First-principles data

Task: estimate the DD-PBE0 on HSE06 geometries result for F on O's site next to a vacancy of O in alpha-quartz GeO2 (P3121) (charge 0, spin 1/2, about C1 symmetry, nucleus: F with 1 Ge at 1.73 Å, part of the defect, 3.17 Å from the atom with the most spin) (remark: this charge is never the stable one).
Answer: isotropic ¹⁹F hyperfine coupling a 20.7 MHz, axial ¹⁹F hyperfine coupling b (A∥ = a + 2b) 4.58 MHz and net spin on the atom (in its Voronoi cell) 0.008 electrons

Q: What does DD-PBE0 on HSE06 geometries give for a defect pair of Al substituting for Hf and F substituting for O (Al<sub>Hf</sub>–F<sub>O</sub>) in HfO<sub>2</sub> (hafnia) (Pca2<sub>1</sub>, no. 29) (charge -1, spin 1/2, on the O site with 3 Hf at a mean 2.10 Å, about C1 symmetry, nucleus: F with 1 Al at 1.94 Å and 2 Hf at 2.40 to 2.47 Å, part of the defect, 2.47 Å from the atom with the most spin) (remark: this charge is never the stable one; the electron may be partly the host's own)?
A: The isotropic ¹⁹F hyperfine coupling a is 248 MHz, the axial ¹⁹F hyperfine coupling b (A∥ = a + 2b) is 27.5 MHz and the net spin on the atom (in its Voronoi cell) is 0.067 electrons.